First-principles data

Calculations on the (110) face of tetragonal Li₄IrO₄ in I4/m, #87 (10.1 Å thin film) with r2SCAN+D3(BJ)-ATM (remark: not the ground state) yield a magnetic moment per atom of 0.33 μB per atom.

With HSE06, we obtain for tetragonal TbRu₂P₂ in I4/mmm, #139 a magnetic moment per atom of 1.23 μB per atom.

With PBEsol, we obtain for the (112̄0) face of hexagonal Mn₄AlSnC₂ in P6̄m2, #187 (5.9 Å thin film) (remark: not the ground state) a magnetic moment per atom of 1.03 μB per atom.

Calculations on the (100) face of tetragonal VSiSb in P4/nmm, #129 (7.0 Å thin film) with r2SCAN yield a magnetic moment per atom of 0.33 μB per atom.

With r2SCAN, we obtain for the (11-20) surface of BaFeTeO6 in P312 (10.2 Å film) (remark: doubtful) a magnetic moment per atom of 0.44 μB per atom.

Calculations on MnFe7 in I4/mmm with r2SCAN yield a magnetic moment per atom of 2.79 μB per atom.

Calculations on the (100) surface of MgMnPd6 in I4mm (9.7 Å film) with PBEsol yield a magnetic moment per atom of 0.59 μB per atom.

With HSE06, we obtain for tetragonal FePtCu₂ in I4̄m2, #119 a magnetic moment per atom of 0.93 μB per atom.

With r2SCAN+rVV10, we obtain for NiSiO3 in C2/c a magnetic moment per atom of 0.40 μB per atom.

With WC, we obtain for Ni3AgCoCuSn2 in Pm a magnetic moment per atom of 0.10 μB per atom.

With v2-sregTM, we obtain for the (100) face of tetragonal ZrCoPt₂ in I4/mmm, #139 (7.8 Å thin film) a magnetic moment per atom of 0.34 μB per atom.

With HSE06, we obtain for the (100) face of tetragonal FePd₂Ni₅ in I4/mmm, #139 (9.1 Å thin film) a magnetic moment per atom of 1.05 μB per atom.

With r2SCAN, we obtain for cubic CrFe₄Rh in F4̄3m, #216 a magnetic moment per atom of 2.55 μB per atom.

With PBEsol+SOC, we obtain for a slab model of the (001) surface of CmAs (film thickness ~12 Å) a magnetic moment per atom of 3.31 μB per atom.

Calculations on the (001) face of monoclinic Sr₂CuP₂O₈ in C2/m, #12 (6.3 Å thin film) with PBEsol (remark: not the ground state) yield a magnetic moment per atom of 0.08 μB per atom.

With optPBE-vdW, we obtain for tetragonal CoNi₂Zn in P4/mmm, #123 a magnetic moment per atom of 0.60 μB per atom.